Simulation summary

## La$_2$PtZn$_7$ (P-4m2, #115)
DFT (r2SCAN) results
electron occupation of the 5d subshell per lanthanum atom: 2.7
DOS-weighted average of E − E$_F$ over occupied La 5d states: -2.08 eV
electron occupation of the 4f subshell per lanthanum atom: 0.2
DOS-weighted average of E − E$_F$ over occupied La 4f states: -1.56 eV
electron occupation of the 5d subshell per platinum atom: 9.2
DOS-weighted average of E − E$_F$ over occupied Pt 5d states: -3.27 eV

## Rb$_5$Te$_2$Cl$_2$ (Cmce, #64)
r2SCAN+rVV10 results
electron occupation of the 3p subshell per chlorine atom: 5.8
centre of gravity of the occupied Cl 3p states with respect to the top of the valence band: -3.81 eV

## GaS (gallium(II) sulfide) (P-6m2, #187)
r2SCAN+rVV10 results
modulus of rigidity (G): 22.8 GPa
elastic modulus: 56.5 GPa
Poisson's coefficient ν: 0.24
theoretical density: 3.92 g/cm^3
bulk modulus under hydrostatic loading: 28.3 GPa
elastic anisotropy index Aᵁ: 3.8
experiment: GaS (P63/mmc): density = 3.86 g/cm³ (298 K), bulk modulus = 37 GPa

## spinel MgRh2O4 (Fd-3m)
r2SCAN shifted to the HSE06 gap results
direct absorption onset at α = 10 μm⁻¹: 3.51 eV
α$_{dir}$(589 nm): 0.00 per μm
theoretical maximum power conversion efficiency of a 0.5 μm thick solar cell from direct absorption: 2.4 %

## MgMnBr6 (P-31m)
hybrid DFT (HSE06) results
theoretical smallest valence-to-conduction band separation at the same k-point: 1.31 eV

## NiPd3Cu4 (Immm)
DFT (r2SCAN) results
magnetic transition temperature (MFA): 191 K
θ$_{CW}$: 191 K

## RbAc$_2$PaS$_6$ (R3, #146)
r2SCAN+rVV10 results
atomic volume: 31.5 Å^3/atom

## tetragonal BCuRh2Y (P4/mmm)
DFT (r2SCAN) results
atomic volume: 14.4 Å^3/atom

## La$_4$GaAsSe$_2$ (P2/m, #10)
r2SCAN+rVV10 results
unscreened free-carrier plasma energy ħω_p: 1.93 eV
minimum unscreened plasma energy over polarizations: 1.87 eV
energy of the lowest plasmon mode: 11.69 eV
fraction of incident sunlight absorbed by an opaque specimen: 62 %
VLT (10 nm film): 54 %
hyperbolic bandwidth: 0.00 eV

## PaFeSi$_2$ (Pnma, #62)
DFT (r2SCAN) results
electron occupation of the 6d subshell per protactinium atom: 3.4
DOS-weighted average of E − E$_F$ over occupied Pa 6d states: -3.31 eV
electron occupation of the 5f subshell per protactinium atom: 1.6
DOS-weighted average of E − E$_F$ over occupied Pa 5f states: -1.20 eV
electron occupation of the 3d subshell per iron atom: 7.0
DOS-weighted average of E − E$_F$ over occupied Fe 3d states: -1.93 eV

## Sr$_8$SbP$_4$ (C2/m, #12), 121Sb Mössbauer parameters
r2SCAN+rVV10 results
δ(Sb) relative to InSb: 0.96 mm/s
Sb quadrupole coupling constant: 8.15 mm/s
electric field gradient V$_{zz}$ at Sb: -18.6 ×10²¹ V/m²
asymmetry parameter η of the Sb EFG tensor: 0.21

## KErO$_2$ (R-3m, #166)
DFT (r2SCAN) results
mean atoms-in-molecules (AIM) basin volume for K: 18.2 Å3
mean atoms-in-molecules (AIM) basin volume for Er: 13.0 Å3
mean atoms-in-molecules (AIM) basin volume for O: 15.5 Å3